DFT results

Task: estimate the transition-state theory with Eckart tunneling on CCSD(T)//ωB97X-D3(BJ) result for the ligand redistribution SiCl(CH₃)₃(g) + Si₂H₆(g) → SiHCl(CH₃)₂(g) + CH₃SiH₂SiH₃(g) (remark: not checked against measurements).
Answer: log₁₀ of the rate coefficient in cm³ molecule⁻¹ s⁻¹ at 100 °C in the high-pressure limit -55.5, log₁₀ of the rate coefficient in cm³ molecule⁻¹ s⁻¹ at 200 °C in the high-pressure limit -46.9, log₁₀ of the rate coefficient in cm³ molecule⁻¹ s⁻¹ at 300 °C in the high-pressure limit -41.3 and log₁₀ of the rate coefficient in cm³ molecule⁻¹ s⁻¹ at 400 °C in the high-pressure limit -37.4

Task: estimate the transition-state theory with Eckart tunneling on PBE0-D3(BJ)//ωB97X-D3(BJ) result for the gas-phase ligand exchange ZrCl4 + SiH3N(CH3)2 → Zr(N(CH3)2)Cl3 + SiH3Cl (remark: not checked against measurements).
Answer: log₁₀ of the rate coefficient in cm³ molecule⁻¹ s⁻¹ at 100 °C in the high-pressure limit -18.7, log₁₀ of the rate coefficient in cm³ molecule⁻¹ s⁻¹ at 200 °C in the high-pressure limit -18.0, log₁₀ of the rate coefficient in cm³ molecule⁻¹ s⁻¹ at 300 °C in the high-pressure limit -17.5 and log₁₀ of the rate coefficient in cm³ molecule⁻¹ s⁻¹ at 400 °C in the high-pressure limit -17.1

Q: What does transition-state theory with Eckart tunneling on PBE0-D3(BJ)//ωB97X-D3(BJ) give for the gas-phase reaction in which the acetylacetonate complex Rh(acac)(CO) oxidatively adds CH₃OH to afford RhH(CH₃O)(acac)(CO) (acac: acetylacetonate) (remark: the same calculation in ωB97M-V missed its lab check on rates; may be far slower at low pressure)?
A: The log₁₀ of the rate coefficient in cm³ molecule⁻¹ s⁻¹ at 100 °C in the high-pressure limit is -16.3, the log₁₀ of the rate coefficient in cm³ molecule⁻¹ s⁻¹ at 200 °C in the high-pressure limit is -16.0, the log₁₀ of the rate coefficient in cm³ molecule⁻¹ s⁻¹ at 300 °C in the high-pressure limit is -15.8 and the log₁₀ of the rate coefficient in cm³ molecule⁻¹ s⁻¹ at 400 °C in the high-pressure limit is -15.6.

Q: What does transition-state theory with Eckart tunneling on ωB97M-V//ωB97X-D3(BJ) give for the gas-phase oxidative addition Ir(acac)(cod) + NH3 → IrH(acac)(NH2)(cod) (acac: acetylacetonate, cod: 1,5-cyclooctadiene) (remark: this method missed its lab check on rates; may be far slower at low pressure)?
A: The log₁₀ of the rate coefficient in cm³ molecule⁻¹ s⁻¹ at 100 °C in the high-pressure limit is -32.6, the log₁₀ of the rate coefficient in cm³ molecule⁻¹ s⁻¹ at 200 °C in the high-pressure limit is -28.6, the log₁₀ of the rate coefficient in cm³ molecule⁻¹ s⁻¹ at 300 °C in the high-pressure limit is -25.9 and the log₁₀ of the rate coefficient in cm³ molecule⁻¹ s⁻¹ at 400 °C in the high-pressure limit is -23.9.

Q: What does transition-state theory with Eckart tunneling on ωB97M-V//ωB97X-D3(BJ) give for the gas-phase silylation Rh(CH2CHCH2)3 + SiH2Cl2 → Rh(CH2CHCH2)2(SiHCl2) + CH3CHCH2 (remark: not checked against measurements)?
A: The log₁₀ of the rate coefficient in cm³ molecule⁻¹ s⁻¹ at 100 °C in the high-pressure limit is -19.5, the log₁₀ of the rate coefficient in cm³ molecule⁻¹ s⁻¹ at 200 °C in the high-pressure limit is -18.6, the log₁₀ of the rate coefficient in cm³ molecule⁻¹ s⁻¹ at 300 °C in the high-pressure limit is -18.0 and the log₁₀ of the rate coefficient in cm³ molecule⁻¹ s⁻¹ at 400 °C in the high-pressure limit is -17.6.

Q: What does transition-state theory with Eckart tunneling on r2SCAN-D4//ωB97X-D3(BJ) give for the gas-phase reaction Hf(CH3O)3Cp + SiH3NHSiH3 → Hf(N(SiH3)2)(CH3O)3 + CpH (second reactant: a molecular model of an imide bridge; surface modeled: silicon nitride) (remark: not checked against measurements)?
A: The log₁₀ of the rate coefficient in cm³ molecule⁻¹ s⁻¹ at 100 °C in the high-pressure limit is -27.7, the log₁₀ of the rate coefficient in cm³ molecule⁻¹ s⁻¹ at 200 °C in the high-pressure limit is -25.4, the log₁₀ of the rate coefficient in cm³ molecule⁻¹ s⁻¹ at 300 °C in the high-pressure limit is -23.8 and the log₁₀ of the rate coefficient in cm³ molecule⁻¹ s⁻¹ at 400 °C in the high-pressure limit is -22.7.

Q: What does transition-state theory with Eckart tunneling on PBE0-D3(BJ)//ωB97X-D3(BJ) give for the gas-phase reaction Ru(C2H5)Cp(CO)2 + Si(OH)4 → Ru(OSi(OH)3)(C2H5)(CO)2 + CpH (second reactant: a molecular model of a silanol, in a model with no Si-H; surface modeled: silica) (remark: not checked against measurements; another of the model's groups binds in the highest saddle, which may lie too low; part of the path wasn't followed, so the barrier may be higher)?
A: The log₁₀ of the rate coefficient in cm³ molecule⁻¹ s⁻¹ at 100 °C in the high-pressure limit is -32.2, the log₁₀ of the rate coefficient in cm³ molecule⁻¹ s⁻¹ at 200 °C in the high-pressure limit is -28.9, the log₁₀ of the rate coefficient in cm³ molecule⁻¹ s⁻¹ at 300 °C in the high-pressure limit is -26.7 and the log₁₀ of the rate coefficient in cm³ molecule⁻¹ s⁻¹ at 400 °C in the high-pressure limit is -25.2.

Task: estimate the transition-state theory with Eckart tunneling on r2SCAN-D4//ωB97X-D3(BJ) (ωB97X-V for some structures) result for the gas-phase ligand exchange Ru(acac)2(CO)2 + SiH2Cl2 → Ru(acac)Cl(CO)2 + SiH2ClOC(CH3)(CHC(CH3)(O)) (acac: acetylacetonate) (remark: not checked against measurements).
Answer: log₁₀ of the rate coefficient in cm³ molecule⁻¹ s⁻¹ at 100 °C in the high-pressure limit -29.1, log₁₀ of the rate coefficient in cm³ molecule⁻¹ s⁻¹ at 200 °C in the high-pressure limit -26.2, log₁₀ of the rate coefficient in cm³ molecule⁻¹ s⁻¹ at 300 °C in the high-pressure limit -24.3 and log₁₀ of the rate coefficient in cm³ molecule⁻¹ s⁻¹ at 400 °C in the high-pressure limit -23.0

Task: estimate the transition-state theory with Eckart tunneling on PBE0-D3(BJ)//ωB97X-D3(BJ) result for the gas-phase reaction SiCl(CH3)3 + Si(OH)(OSiH3)3 → Si(CH3)3(OSi(OSiH3)3) + HCl (second reactant: a molecular model of a lone silanol; surface modeled: silica) (remark: not checked against measurements).
Answer: log₁₀ of the rate coefficient in cm³ molecule⁻¹ s⁻¹ at 100 °C in the high-pressure limit -30.6, log₁₀ of the rate coefficient in cm³ molecule⁻¹ s⁻¹ at 200 °C in the high-pressure limit -27.6, log₁₀ of the rate coefficient in cm³ molecule⁻¹ s⁻¹ at 300 °C in the high-pressure limit -25.7 and log₁₀ of the rate coefficient in cm³ molecule⁻¹ s⁻¹ at 400 °C in the high-pressure limit -24.3

Task: estimate the transition-state theory with Eckart tunneling on r2SCAN-D4//ωB97X-D3(BJ) result for the vapor-phase oxidative addition reaction between Rh(acac)(CO) and CH₄ yielding RhH(acac)(CH₃)(CO) (acac: acetylacetonate) (remark: the same calculation in ωB97M-V missed its lab check on rates; overstated, as the saddle lies below the reactants; may be far slower at low pressure).
Answer: log₁₀ of the rate coefficient in cm³ molecule⁻¹ s⁻¹ at 100 °C in the high-pressure limit -9.3, log₁₀ of the rate coefficient in cm³ molecule⁻¹ s⁻¹ at 200 °C in the high-pressure limit -9.3, log₁₀ of the rate coefficient in cm³ molecule⁻¹ s⁻¹ at 300 °C in the high-pressure limit -9.6 and log₁₀ of the rate coefficient in cm³ molecule⁻¹ s⁻¹ at 400 °C in the high-pressure limit -9.9

Task: estimate the transition-state theory with Eckart tunneling on PBE0-D3(BJ)//ωB97X-D3(BJ) result for the ligand redistribution MoO₂Br₂(g) + AlH₃(g) → MoH(O)₂Br(g) + AlH₂Br(g) (remark: not checked against measurements; in ωB97M-V at 300 °C it's limited by collisions, so only an upper bound; overstated, as the saddle lies below the reactants).
Answer: log₁₀ of the rate coefficient in cm³ molecule⁻¹ s⁻¹ at 100 °C in the high-pressure limit -9.4, log₁₀ of the rate coefficient in cm³ molecule⁻¹ s⁻¹ at 200 °C in the high-pressure limit -9.3, log₁₀ of the rate coefficient in cm³ molecule⁻¹ s⁻¹ at 300 °C in the high-pressure limit -9.3 and log₁₀ of the rate coefficient in cm³ molecule⁻¹ s⁻¹ at 400 °C in the high-pressure limit -9.3

Task: estimate the transition-state theory with Eckart tunneling on ωB97M-V//ωB97X-D3(BJ) result for the reaction of SiCl(CH₃)₃ with N₂H₄ to form Si(CH₃)₃(NHNH₂) and HCl in the gas phase (remark: this method missed its lab check on rates).
Answer: log₁₀ of the rate coefficient in cm³ molecule⁻¹ s⁻¹ at 100 °C in the high-pressure limit -24.9, log₁₀ of the rate coefficient in cm³ molecule⁻¹ s⁻¹ at 200 °C in the high-pressure limit -22.7, log₁₀ of the rate coefficient in cm³ molecule⁻¹ s⁻¹ at 300 °C in the high-pressure limit -21.3 and log₁₀ of the rate coefficient in cm³ molecule⁻¹ s⁻¹ at 400 °C in the high-pressure limit -20.3

Task: estimate the transition-state theory with Eckart tunneling on ωB97M-V//ωB97X-D3(BJ) result for the ligand redistribution SiH₃N(CH₃)₂(g) + Al(CH₃)₂Cl(g) → SiH₂ClN(CH₃)₂(g) + AlH(CH₃)₂(g) (remark: not checked against measurements).
Answer: log₁₀ of the rate coefficient in cm³ molecule⁻¹ s⁻¹ at 100 °C in the high-pressure limit -22.3, log₁₀ of the rate coefficient in cm³ molecule⁻¹ s⁻¹ at 200 °C in the high-pressure limit -21.0, log₁₀ of the rate coefficient in cm³ molecule⁻¹ s⁻¹ at 300 °C in the high-pressure limit -20.0 and log₁₀ of the rate coefficient in cm³ molecule⁻¹ s⁻¹ at 400 °C in the high-pressure limit -19.4

Q: What does transition-state theory with Eckart tunneling on ωB97M-V//ωB97X-D3(BJ) give for the reaction SiH₂Cl₂(g) + Si₂Cl₆(g) → SiH₂ClSiCl₃(g) + SiCl₄(g) (remark: not checked against measurements)?
A: The log₁₀ of the rate coefficient in cm³ molecule⁻¹ s⁻¹ at 100 °C in the high-pressure limit is -51.8, the log₁₀ of the rate coefficient in cm³ molecule⁻¹ s⁻¹ at 200 °C in the high-pressure limit is -44.0, the log₁₀ of the rate coefficient in cm³ molecule⁻¹ s⁻¹ at 300 °C in the high-pressure limit is -39.0 and the log₁₀ of the rate coefficient in cm³ molecule⁻¹ s⁻¹ at 400 °C in the high-pressure limit is -35.4.

Q: What does transition-state theory with Eckart tunneling on PW6B95-D3(BJ)//ωB97X-D3(BJ) give for the gas-phase oxidative addition Ir(EtCp) + NH3 → IrH(EtCp)(NH2) (remark: the same calculation in ωB97M-V missed its lab check on rates; in ωB97M-V at 300 °C it's limited by collisions, so only an upper bound; needs a change of spin, so may be far slower; overstated, as the saddle lies below the reactants; may be far slower at low pressure; strong spin-orbit coupling is left out)?
A: The decadic logarithm of the infinite-pressure rate coefficient in cm³ s⁻¹ molecule⁻¹ for the triplet route at 100 °C is -9.3, the decadic logarithm of the infinite-pressure rate coefficient in cm³ s⁻¹ molecule⁻¹ for the triplet route at 200 °C is -9.2, the decadic logarithm of the infinite-pressure rate coefficient in cm³ s⁻¹ molecule⁻¹ for the triplet route at 300 °C is -9.2 and the decadic logarithm of the infinite-pressure rate coefficient in cm³ s⁻¹ molecule⁻¹ for the triplet route at 400 °C is -9.3.

Task: estimate the transition-state theory with Eckart tunneling on ωB97M-V//ωB97X-D3(BJ) result for gas-phase protolytic ligand exchange between TaF₅ and CH₃CH(CH₃)OH forming Ta(CH₃CH(CH₃)O)F₄ and HF (remark: this method missed its lab check on rates; overstated, as the saddle lies below the reactants).
Answer: log₁₀ of the rate coefficient in cm³ molecule⁻¹ s⁻¹ at 100 °C in the high-pressure limit -12.9, log₁₀ of the rate coefficient in cm³ molecule⁻¹ s⁻¹ at 200 °C in the high-pressure limit -13.4, log₁₀ of the rate coefficient in cm³ molecule⁻¹ s⁻¹ at 300 °C in the high-pressure limit -13.7 and log₁₀ of the rate coefficient in cm³ molecule⁻¹ s⁻¹ at 400 °C in the high-pressure limit -13.9

Task: estimate the transition-state theory with Eckart tunneling on PBE0-D3(BJ)//ωB97X-D3(BJ) result for the gas-phase oxidative addition Pt(CH3)2 + CH3OH → PtH(CH3O)(CH3)2 (remark: the same calculation in ωB97M-V missed its lab check on rates; may be far slower at low pressure).
Answer: log₁₀ of the rate coefficient in cm³ molecule⁻¹ s⁻¹ at 100 °C in the high-pressure limit -23.4, log₁₀ of the rate coefficient in cm³ molecule⁻¹ s⁻¹ at 200 °C in the high-pressure limit -21.5, log₁₀ of the rate coefficient in cm³ molecule⁻¹ s⁻¹ at 300 °C in the high-pressure limit -20.1 and log₁₀ of the rate coefficient in cm³ molecule⁻¹ s⁻¹ at 400 °C in the high-pressure limit -19.2

Task: estimate the transition-state theory with Eckart tunneling on PW6B95-D3(BJ)//ωB97X-D3(BJ) result for Ru(dmbd)(CO)₂(g) + CH₄(g) → RuH(dmbd)(CH₃)(CO)₂(g) (oxidative addition) (dmbd: 2,3-dimethylbutadiene) (remark: the same calculation in ωB97M-V missed its lab check on rates; may be far slower at low pressure).
Answer: log₁₀ of the rate coefficient in cm³ molecule⁻¹ s⁻¹ at 100 °C in the high-pressure limit -23.8, log₁₀ of the rate coefficient in cm³ molecule⁻¹ s⁻¹ at 200 °C in the high-pressure limit -21.6, log₁₀ of the rate coefficient in cm³ molecule⁻¹ s⁻¹ at 300 °C in the high-pressure limit -20.1 and log₁₀ of the rate coefficient in cm³ molecule⁻¹ s⁻¹ at 400 °C in the high-pressure limit -19.1

Q: What does transition-state theory with Eckart tunneling on ωB97M-V//ωB97X-D3(BJ) give for the gas-phase reaction SiCl3(CH2CH2CH3) + Si(NH2)4 → SiCl2(NH2)(CH2CH2CH3) + SiCl(NH2)3 (second reactant: a molecular model of an amino group; surface modeled: silicon nitride) (remark: not checked against measurements; part of the path wasn't followed, so the barrier may be higher; another path may be far faster)?
A: The log₁₀ of the rate coefficient in cm³ molecule⁻¹ s⁻¹ at 100 °C in the high-pressure limit is -25.2, the log₁₀ of the rate coefficient in cm³ molecule⁻¹ s⁻¹ at 200 °C in the high-pressure limit is -23.2, the log₁₀ of the rate coefficient in cm³ molecule⁻¹ s⁻¹ at 300 °C in the high-pressure limit is -21.9 and the log₁₀ of the rate coefficient in cm³ molecule⁻¹ s⁻¹ at 400 °C in the high-pressure limit is -21.0.

Q: What does transition-state theory with Eckart tunneling on ωB97M-V//ωB97X-D3(BJ) give for the ligand redistribution Rh(CH₂CHCH₂)₃(g) + AlCl₃(g) → Rh(CH₂CHCH₂)₂Cl(g) + Al(CH₂CHCH₂)Cl₂(g) (remark: not checked against measurements; in ωB97M-V at 300 °C it's limited by the products' separation, so only an upper bound; overstated, as the saddle lies below the reactants)?
A: The log₁₀ of the rate coefficient in cm³ molecule⁻¹ s⁻¹ at 100 °C in the high-pressure limit is -20.3, the log₁₀ of the rate coefficient in cm³ molecule⁻¹ s⁻¹ at 200 °C in the high-pressure limit is -17.6, the log₁₀ of the rate coefficient in cm³ molecule⁻¹ s⁻¹ at 300 °C in the high-pressure limit is -15.8 and the log₁₀ of the rate coefficient in cm³ molecule⁻¹ s⁻¹ at 400 °C in the high-pressure limit is -14.6.

Task: estimate the transition-state theory with Eckart tunneling on ωB97M-V//ωB97X-D3(BJ) result for the gas-phase ligand exchange Rh(CH2CHCH2)(CO)2 + BH3 → RhH(CO)2 + BH2CH2CHCH2 (remark: not checked against measurements; in ωB97M-V at 300 °C it's limited by the products' separation, so only an upper bound; overstated, as the saddle lies below the reactants).
Answer: log₁₀ of the rate coefficient in cm³ molecule⁻¹ s⁻¹ at 100 °C in the high-pressure limit -19.5, log₁₀ of the rate coefficient in cm³ molecule⁻¹ s⁻¹ at 200 °C in the high-pressure limit -16.8, log₁₀ of the rate coefficient in cm³ molecule⁻¹ s⁻¹ at 300 °C in the high-pressure limit -15.0 and log₁₀ of the rate coefficient in cm³ molecule⁻¹ s⁻¹ at 400 °C in the high-pressure limit -13.7

Q: What does transition-state theory with Eckart tunneling on PW6B95-D3(BJ)//ωB97X-D3(BJ) give for the insertion reaction SiH(CH₃)₃ + SiH₂ → CH₃Si(CH₃)₂SiH₃ in the gas phase (remark: the same calculation in ωB97M-V missed its lab check on rates; in ωB97M-V at 300 °C it's limited by collisions, so only an upper bound; a lower saddle may exist; overstated, as the saddle lies below the reactants; may be far slower at low pressure)?
A: The log₁₀ of the rate coefficient in cm³ molecule⁻¹ s⁻¹ at 100 °C in the high-pressure limit is -9.3, the log₁₀ of the rate coefficient in cm³ molecule⁻¹ s⁻¹ at 200 °C in the high-pressure limit is -9.3, the log₁₀ of the rate coefficient in cm³ molecule⁻¹ s⁻¹ at 300 °C in the high-pressure limit is -9.2 and the log₁₀ of the rate coefficient in cm³ molecule⁻¹ s⁻¹ at 400 °C in the high-pressure limit is -9.2.

Q: What does transition-state theory with Eckart tunneling on r2SCAN-D4//ωB97X-D3(BJ) give for the insertion reaction SiHCl₃ + SiH₂ → SiH₃SiCl₃ in the gas phase (remark: the same calculation in ωB97M-V missed its lab check on rates; part of the path wasn't followed, so the barrier may be higher; overstated, as the saddle lies below the reactants; may be far slower at low pressure)?
A: The log₁₀ of the rate coefficient in cm³ molecule⁻¹ s⁻¹ at 100 °C in the high-pressure limit is -9.5, the log₁₀ of the rate coefficient in cm³ molecule⁻¹ s⁻¹ at 200 °C in the high-pressure limit is -10.0, the log₁₀ of the rate coefficient in cm³ molecule⁻¹ s⁻¹ at 300 °C in the high-pressure limit is -10.5 and the log₁₀ of the rate coefficient in cm³ molecule⁻¹ s⁻¹ at 400 °C in the high-pressure limit is -10.8.

Task: estimate the transition-state theory with Eckart tunneling on PBE0-D3(BJ)//ωB97X-D3(BJ) result for the bimolecular oxidative-addition reaction between PtCl₂(CO)(g) and CH₃OH(g) producing PtH(CH₃O)Cl₂(CO)(g) (remark: the same calculation in ωB97M-V missed its lab check on rates; may be far slower at low pressure; the pair may be trapped as a complex).
Answer: log₁₀ of the rate coefficient in cm³ molecule⁻¹ s⁻¹ at 100 °C in the high-pressure limit -24.4, log₁₀ of the rate coefficient in cm³ molecule⁻¹ s⁻¹ at 200 °C in the high-pressure limit -22.3, log₁₀ of the rate coefficient in cm³ molecule⁻¹ s⁻¹ at 300 °C in the high-pressure limit -20.9 and log₁₀ of the rate coefficient in cm³ molecule⁻¹ s⁻¹ at 400 °C in the high-pressure limit -19.8